Calculated properties

We ran ωB97M-V//ωB97X-D3(BJ) on the gas-phase dissociative ionization e⁻ + benzotriazole → C6H4N3 (SMILES c1ccc2c(c1)[N]N=N2) + H⁺ + 2 e⁻ and found that its thermochemical threshold energy at 0 K is 17.92 eV.
When Ge-substituted SnO2 (P42/mnm, 2.08% of the Sn sublattice, dopant concentration 5.7×10²⁰ cm⁻³) (non-SOC calculation, ordered array of neutral impurities, host at its undoped r2SCAN lattice constants) is calculated with TASK on r2SCAN geometries (remark: not checked against measurements), the band velocity relative to the undoped band's (corrected for the array's band folding, conduction band, at the level that one electron per dopant would reach) is 1, the spectral weight kept by the unfolded band (conduction band, at the level that one electron per dopant would reach) is 99 %, the share of the band on Ge (conduction band, at the level that one electron per dopant would reach) is 1.4 % and the share of the band on the replaced atom before doping (conduction band, at the level that one electron per dopant would reach) is 1.2 %.
When the ligand-exchange pathway from HfI4 + SiH2Cl2 to HfClI3 + SiH2ClI in the gas phase is calculated with transition-state theory with Eckart tunneling on PBE0-D3(BJ)//ωB97X-D3(BJ) (remark: not checked against measurements), the log10 of the rate constant in cm³ molecule⁻¹ s⁻¹ (100 °C, high-pressure limit) is -24.6, the log10 of the rate constant in cm³ molecule⁻¹ s⁻¹ (200 °C, high-pressure limit) is -22.5, the log10 of the rate constant in cm³ molecule⁻¹ s⁻¹ (300 °C, high-pressure limit) is -21.1 and the log10 of the rate constant in cm³ molecule⁻¹ s⁻¹ (400 °C, high-pressure limit) is -20.0.
We ran harmonic transition-state theory on r2SCAN+rVV10//rev-vdW-DF2 on the reaction dmap* → CH3CHCH2N(CH3)CH3* + O* on Ni/Si-terminated NiSi(111) (dmap: 1-dimethylamino-2-propoxide) (remark: the same calculation in rev-vdW-DF2 missed its lab check on barriers; further bonds break past the saddle) and found that its log10 of the forward rate constant in s⁻¹ (200 °C) is 2.7, its log10 of the forward rate constant in s⁻¹ (300 °C) is 4.6, its log10 of the forward rate constant in s⁻¹ (400 °C) is 5.9 and its log10 of the backward rate constant in s⁻¹ (300 °C, per site at unit coverages) is -7.4.
When a symmetric Σ5 [001] tilt grain boundary on the (310) plane of CsCl-type RuAl containing S in place of Al (areal solute density 3.55 atoms/nm²) is calculated with PBEsol + Landauer transport (remark: the same calculation in r2SCAN missed its lab check on pure metals' clean boundaries; may not be converged), the specific resistance added to the clean boundary's is 0.080 fΩ m², the specific resistance is 2.33 fΩ m², the mean electron reflection probability is 75.4 % and the Landauer conductance per area is 0.3238 ×10¹⁵ S/m².
When an O atom (bonded to 1 Si at 1.63 Å and 2 Hf at 2.02 to 2.35 Å; 3.3 Å from the defect's centre; at the interface) at an O vacancy (charge -1; spin moment 1 μB; 0.2 Å into the monoclinic HfO2 from the interface) in a stack of monoclinic HfO2(001) on amorphous SiO2 is calculated with HSE06 ΔSCF (remark: atoms' shifts narrowly missed their lab check; one small model of the interface; the mean of any spin-split line), the core-level O 1s binding-energy shift (relative to the same atom without the defect) is -0.35 eV.
When HCl* → Cl* + H* on Rh(211) is calculated with RPBE//rev-vdW-DF2 (remark: no saddle, as the path falls straight to the products; a reactant or product has no intact minimum), the energy of the proposed path's top relative to the gas-phase reactant is 0.11 eV.
When polar orthorhombic (Pca21) HfO2 with uncompensated vacancies on 4.69% of the O sites (stress-free, Hf32O61 cell) is calculated with r²SCAN (remark: not checked against measurements), the lattice constant a is 5.246 Å, the lattice constant b is 5.025 Å and the lattice constant c is 5.031 Å.
We ran harmonic transition-state theory on r2SCAN+rVV10//rev-vdW-DF2 on the reaction CCHCCHCHCC* → CHCCHCHCC* + C* on Ru(10-11) (remark: the same calculation in rev-vdW-DF2 missed its lab check on barriers) and found that its log10 of the forward rate constant in s⁻¹ (200 °C) is 3.9, its log10 of the forward rate constant in s⁻¹ (300 °C) is 5.6, its log10 of the forward rate constant in s⁻¹ (400 °C) is 6.8 and its log10 of the backward rate constant in s⁻¹ (300 °C, per site at unit coverages) is -1.8.
When an adlayer of atomic F on Ni(111) (0.85 nm² cell) is calculated with RPBE//rev-vdW-DF2 (remark: not checked against measurements), the mean formation energy per adsorbate (1.2 per nm², against F2(g)) is -2.60 eV, the mean formation energy per adsorbate (4.7 per nm², against F2(g)) is -2.59 eV, the mean formation energy per adsorbate (7.1 per nm², against F2(g)) is -2.51 eV, the mean formation energy per adsorbate (9.4 per nm², against F2(g)) is -2.43 eV, the mean formation energy per adsorbate (11.8 per nm², against F2(g)) is -2.30 eV and the mean formation energy per adsorbate (14.2 per nm², against F2(g)) is -2.19 eV.
When the reaction SiH4(g) + H* → SiH3* + H2(g) (exchange with a surface group; the molecule's Si atom gives one of its own H atoms to the leaving group, and takes the surface's) at a surface Ga atom on hydrogen-covered GaN(0001) (H on 3 of every 4 surface atoms, 1.05 nm² slab cell) is calculated with r2SCAN+rVV10, the zero-point correction to the adsorption energy before reaction is 0.03 eV and the zero-point correction to the reaction energy (from the separated reactants to the separated products) is -0.09 eV.
We ran HSE06 on interstitial O near the interface of amorphous HfO2 on amorphous In3GaZn2O8 (0.9 Å into the amorphous HfO2 from interface 1, bonded to 2 Hf + 1 O at charge +1, bonded to 1 Hf + 1 In + 1 Zn at charge -2) (remark: one site in one model; shallow levels aren't counted) and found that its stable charge with the Fermi level at the VBM of amorphous In3GaZn2O8 is 1 e and its stable charge with the Fermi level at the CBM of amorphous In3GaZn2O8 is -2 e.
When the gas-phase DEA channel Ag(PF3) + e⁻ → Ag⁻ + PF3 is calculated with PBE0-D3(BJ)//ωB97X-D3(BJ) (remark: not checked against measurements), the thermochemical threshold energy at 0 K is -0.99 eV.
When the oxygen vacancy complexed with 2 F in the vicinity of the interface of amorphous Al2O3 with bixbyite-type In2O3(001) (distance to interface 1: 7.3 Å, bixbyite In2O3 side) is calculated with r²SCAN (remark: one site in one model; shallow levels aren't counted), the stable charge across the gap of bixbyite In2O3 is 0.00 e.
When a surface Mo atom (bonded to O and 10 Mo, and to N and C of the adsorbate; 1.1 Å below the adsorbate-free surface's top heavy atom) beside reacted imidazole (split into C3H3N2 (on Mo) and H (on Mo)) on Mo(110), with half a layer of O in threefold hollows (2×1) (coverage 0.89 per nm²) is calculated with r2SCAN ΔSCF on r2SCAN+rVV10 geometries (remark: its lab check passed, but had no case like this; other products may be lower), the core-level Mo 3d5/2 binding energy (from the Fermi level, calibrated to one measured line) is 228.24 eV, the core-level Mo 3d5/2 binding-energy shift (relative to the substrate's own line) is 0.34 eV, the initial-state part of the Mo 3d5/2 shift (relative to the substrate's own line) is 0.49 eV and the final-state (screening) part of the Mo 3d5/2 shift (relative to the substrate's own line) is -0.15 eV.
We ran r2SCAN+rVV10 in VASP on adsorbed HBr on clean anatase-TiO2(101) (molecular adsorbate, areal density 0.86 nm⁻²) (remark: not checked against measurements; at best metastable, as a reacted form is lower in r2SCAN+rVV10) and found that its adsorption energy (negative if bound) is -0.43 eV.
When an O atom (bonded to 1 In and 2 Zn; 3.06 Å from the defect) at an O vacancy (charge 0; the missing O was bonded to 3 In and 1 Ga; nearest metals In at 1.5 Å, In at 2.1 Å, Ga at 2.5 Å, In at 2.8 Å and Ga at 3.5 Å) in amorphous InGaZnO4 (a-InGaZnO4) is calculated with HSE06 on r2SCAN geometries (remark: such values missed their lab check; a learned potential made the glass), the quadrupole coupling C_Q of ¹⁷O is -3.08 MHz.
When the band of the Si-H stretch of SiH bonded to three Si (one mode per cell) at the reacting site after the step BH3(g) + H* → BH2* + H2(g) (at a surface Ge atom next to Si) on hydrogen-terminated Si(001) 2×1 surface (simulation cell of 2.4 nm²) is calculated with PBEsol (remark: the product may have lower forms), the harmonic wavenumber is 2120 cm-1.
When polar orthorhombic Hf0.5Zr0.5O2 (space group 29) with a cation-site Ce fraction of 6.25% (film orientation (111), biaxial strain +3%, one Hf15Zr15Ce2O64 SQS, switching path: uniform, polar ↔ spacer layer swap) is calculated with r2SCAN+rVV10, the volume per cation site (at the transition state) is 36.63 Å³ and the calculated band gap (at the transition state) is 2.43 eV.
We ran HSE06 on a near-interface oxygen vacancy at SiO2/4H-SiC(11-20) (3.0 Å deep in the a-SiO2 layer measured from interface 2, bonded to 2 Si) (remark: one site in one model; this method missed its lab check; includes rebonding) and found that its mass-weighted displacement ΔQ between the charge states (+2/0) is 12.1 amu^½ Å.
When an In atom (neighbours O at 2.03, 2.12, 2.13, 2.23 and 2.29 Å; nearest metal Ga at 3.09 Å; 2.73 Å from the defect) at interstitial H (charge +1; as a hydroxyl; nearest metals Ga at 2.4 Å, In at 2.7 Å, In at 2.8 Å, Ga at 3.1 Å and Ga at 3.3 Å) in amorphous oxide of In and Ga in the atomic ratio 1:1 is calculated with LAK on r2SCAN geometries (remark: such values missed their lab check, which had only other elements; a learned potential made the glass), the quadrupole coupling C_Q of ¹¹⁵In is -153 MHz and the field-gradient asymmetry η is 0.60.
We ran r2SCAN+rVV10 on rescaled r2SCAN geometries on hydrogen trapped by the vanadium vacancy in vanadium carbide (space group Fm-3m, #225) (5-fold V-coordinated H, matrix C moved away from the lattice positions, vacancy E_f included, relative to H in H2(g) and removed V in its elemental phase) (remark: not checked against measurements; run without spin, though r2SCAN would give the crystal moments) and found that its solution energy (without zero-point energy) is 4.26 eV and its solution energy (with zero-point energy from r2SCAN) is 4.27 eV.
We ran a collision-limit estimate on ωB97M(2)//PBE0-D3(BJ) on the gas-phase reaction Se(NEtMe)2 → Se(NEtMe) + NEtMe (remark: not checked against measurements) and found that its log10 of an upper bound on the high-pressure rate constant in s⁻¹ (200 °C) is 0.4, its log10 of an upper bound on the high-pressure rate constant in s⁻¹ (300 °C) is 3.9 and its log10 of an upper bound on the high-pressure rate constant in s⁻¹ (400 °C) is 6.3.
We ran r2SCAN with HSE06 band edges on Ba-site Cr (CrBa) in rhombohedral BTO (each chemical potential set to the energy per atom of the pure element) (remark: not checked against measurements) and found that its formation energy with Fermi level in mid gap is 3.78 eV and its most stable charge with Fermi level in mid gap is 1 e.
When gaseous Ru(NHSi(NH2)3)(EtCp) is calculated with ωB97X-D3(BJ), the dipole moment is 2.14 D.
When CH3C(CH2)CH2 on Si-terminated tetragonal MoSi2(112) is calculated with r2SCAN+rVV10//rev-vdW-DF2 (remark: the same calculation in rev-vdW-DF2 missed its lab check), the formation energy (against CH4(g) and H2(g)) is 2.75 eV.
We ran optB88-vdW//rev-vdW-DF2 on the reaction Al(CH3CH(CH2)CH3)* → Al* + CH3CH(CH2)CH3* on Al-terminated γ-TiAl(110) (remark: the same calculation in rev-vdW-DF2 missed its lab check) and found that its activation barrier from the adsorbed reactant is 1.24 eV.
When Mo-site Ni (NiMo) in molybdenite (molybdenum disulphide) (space group P63/mmc, #194) is calculated with DD-RSH-CAM (remark: a charge may not be stable; a lower state may be missing; this method missed its lab check on levels), the zero phonon line (hole capture at charge -2) is 1.09 eV, the relaxation energy (hole capture at charge -2) is 0.04 eV, the emission peak if radiative (hole capture at charge -2) is 1.06 eV and the emission width at 300 K (hole capture at charge -2) is 0.11 eV.
We ran ωB97X-D3(BJ) on gaseous BMe3(PH3)⁺ (doublet, cation of: trimethyl(phosphine)boron) and found that its Hirshfeld charge on the B atom is 0.11 e, its least positive Hirshfeld charge on one methyl ligand is 0.02 e, its most positive Hirshfeld charge on one methyl ligand is 0.28 e, its Hirshfeld charge on the phosphine ligand is 0.57 e, its Hirshfeld spin population on the B atom is 0.16 and its lowest Hirshfeld spin population on one methyl ligand is 0.07.
We ran HSE06 on interstitial H in amorphous In-Ga-Zn oxide (In:Ga:Zn = 4:2:3) (168-atom sample no. 6, Fermi level at the conduction band minimum, against ½H2) (remark: a learned potential made the glass; not checked against measurements; includes a lasting rearrangement of the glass) and found that its formation energy at the most stable site (charge -1, as a hydroxyl beside two trapped electrons) is 0.27 eV.
When the gas-phase reaction Al(MeCp)Cl2 → AlCl2 + MeCp is calculated with r2SCAN-D4//PBE0-D3(BJ) (remark: not checked against measurements), the reaction enthalpy at 298 K is 313.6 kJ/mol.
We ran LDA on antipolar o-Hf0.5Zr0.5O2 (Pbca) with 6.25% of cation sites occupied by Al and 6.25% by Ta (fully relaxed Hf14Zr14Al2Ta2O64 supercell, one special quasi-random structure) (remark: not checked against measurements) and found that its energy relative to the polar Pca21 phase is 0.4 meV per formula unit.